Calculated properties

crystal & symmetry & system & measured & method & result \\
\hline
orthorhombic ordered Mg$_{0.5}$Zn$_{0.5}$O & #26 & - & Mg0.5Zn0.5O (alloy): band gap 4.5 eV (film, metastable solid solution) & r2SCANh & computed maximum gap around the Fermi energy 3.046 eV; computed energy of the lowest unoccupied state relative to the highest occupied state 3.046 eV \\
cubic MgCu$_4$Bi & #216 & Pt replacing Cu, 1/16 substitution & - & r²SCAN & substitutional energy -0.99 eV \\
cubic Laves phase YbIr$_2$ & - & - & - & r²SCAN & D$_{calc}$ 17.76 g/cm³ \\
monoclinic MgSnP$_2$O$_8$ & #12 & - & - & AK13 & computed electronic band gap 4.12 eV \\